First-principles data

According to PBEsol, SiGe (space group Pm, No. 6) has a lowest optical phonon at the zone centre (negative if imaginary) of 62.53 cm⁻¹.